Computed values

1. Hf3ZrO8 [No. 25], +0.75% equibiaxial strain in (100): DFT (PBEsol) longest center-to-vertex distance in the Zr coordination polyhedron 2.077 angstrom, perpendicular strain ε⊥ along the (100) normal -0.585 %